Zn$_{2}$Cd$_{2}$SSe$_{3}$ (space group Amm2) by LDA (remark: doubtful: it includes the strain energy of another functional's geometry) => formation energy from the elements -0.61 eV atom⁻¹
Ni$_{5}$Co$_{3}$ (space group P2/m) by HSE06 (remark: doubtful: the cell isn't fully relaxed) => formation energy from the elements -0.11 eV atom⁻¹
VW$_{2}$TaP$_{4}$ (space group C2) by r2SCAN => formation energy from the elements -0.70 eV atom⁻¹
Sr2La2O2S3 (space group C2/m) by MACE-MPA-0 (machine-learned potential) => formation energy from the elements -2.61 eV atom⁻¹